DFT results

rev-vdW-DF2 gives In<sub>2</sub>S<sub>2</sub>Te (R3m, No. 160) (uniaxial [0001] strain of -0.75%) a V/N of 25.2 A^3/atom.
PBEsol predicts that B5P2AsSb2 (P1) (P1 order with 44% unlike pairs) has an E<sub>form</sub> of 0.02 eV per atom.
PBE0@PBE gives InGa<sub>2</sub>Al<sub>3</sub>N<sub>6</sub> (P3m1, No. 156) ((0001)-plane biaxial strain: -0.75%) a calculated VBM–CBM gap of 2.98 eV.
r2SCAN predicts that Zr4TiTaN6 (Amm2) (+2% biaxial strain in the (100) plane) has a maximum distance from Ti to its first-shell neighbors of 2.255 Å and an out-of-plane strain ε<sub>⊥</sub> for the (100) orientation of -0.968 %.
PET-OMAD-S+D3(BJ) (machine-learned potential) gives Ga<sub>7</sub>AlTe<sub>3</sub>Se<sub>5</sub> (P3m1, No. 156) a V/N of 24.8 A^3/atom.
PBEsol predicts that MoCo<sub>3</sub>Si<sub>2</sub> (P4/mmm, No. 123) has a compression modulus of 257 GPa.
r2SCAN predicts that Ti3GaN2 (P63/mmc) (at 10 GPa) has a N(E) within ~0.4 eV of E<sub>F</sub> of 0.447 states/eV per atom.
HSE06 gives lanthanum phosphide (Pm-3m, No. 221) a N(E) within ~0.2 eV of E<sub>F</sub> of 0.185 states/eV per atom.